Computed values

crystal & symmetry & method & remark & B0 [GPa] \\
\hline
Nb2CrFe & Fm-3m & DFT-PBEsol & - & 231 \\
Mn3FeAl6 & Amm2 & DFT-r2SCAN & doubtful: it relaxed to a cell whose proportions differ from the given one's by over 8% & 109 \\